Computed values

* rutile tin dioxide, Au_Sn, charge 0, spin 1/2, about C2h symmetry, nucleus: Sn with 6 O at 2.02 to 2.07 Å, 3.75 Å from the atom with the most spin, mean of 2 alike: HSE06 (remark: the isotropic part lacks core polarization) ¹¹⁹Sn isotropic hyperfine parameter 15.2 MHz, axial component b of the tin-119 hyperfine tensor (A∥ = A_iso + 2b) -5.67 MHz